First-principles data

According to r2SCAN, A15 Mo3Sn [Pm-3n] has a permittivity at 633 nm (ε1) of 9.8 and a permittivity at 633 nm (ε2) of 33.
At the r2SCAN level, tetragonal In5 La1 Ru1 [P4/mmm, tetragonal] shows a permittivity at 633 nm (ε1) of 3.7 and a permittivity at 633 nm (ε2) of 23.